First-principles data

KBiSSe in R3m was studied in DFT (PBEsol), where its calculated band gap equals 1.27 eV.
NbHfSe4 in P2/m was studied in MS0, where its density of states within about 0.2 eV of the Fermi level equals 0.407 states/eV per atom.
Within vdW-DF2, Sr2AuZn in Amm2 (remark: doubtful: it relaxed to a cell whose proportions differ from the given one's by over 8%) is found to have an energy of formation of -0.72 eV/atom.
Within DFT (PBEsol), V6Pb2BaO18 in C2 is found to have a mean electronic relative permittivity of 4.502 and a long-wavelength refractive index (mean over directions) of 2.122.
Rh2IrV in P4/mmm was studied in DFT (PBEsol), where its density of states within about 0.4 eV of the Fermi level equals 0.696 states/eV per atom, its highest zone-centre vibration of the computed cell equals 280.8 cm⁻¹ and its energy of mixing from VIr3 and VRh3 in the Pm-3m structure equals -5.704 meV/atom.
Within r2SCAN meta-GGA, KBSiS4 in I-4 is found to have a mean electron mass of 0.81 m_e.
Within HSE06 hybrid DFT, Pt2ZnNb in P4/mmm is found to have a calculated band gap of 0.00 eV.
AlGa2NAs2 in Cm was studied in WC, where its density of states within about 0.4 eV of the Fermi level equals 0.095 states/eV per atom.
AlB2-type Ga2Ba in P6/mmm was studied in OFR2, where its energy of formation equals -0.55 eV/atom.
CrTa3 in Immm (using the V3Cr cell parameters) was studied in MACE-MPA-0 (machine-learned potential), where its lowest optical phonon at the zone centre (negative if imaginary) equals 128.7 cm⁻¹.
Hf2RhNi in P4/mmm was studied in optB86b-vdW, where its density of states within about 0.2 eV of the Fermi level equals 0.969 states/eV per atom.
Within r2SCAN meta-GGA, Bi4Ga4CdSe in R3m (using the CdGa4Sb4Se cell parameters) (remark: without LO-TO splitting) is found to have a top optical phonon of 250 cm-1.